compound; space group; case; method; atomic volume [Å³ per atom]
titanium vanadium oxide (TiVO4); No. 26; +2% biaxial strain parallel to (001); MACE-MPA-0 (machine-learned potential); 17.3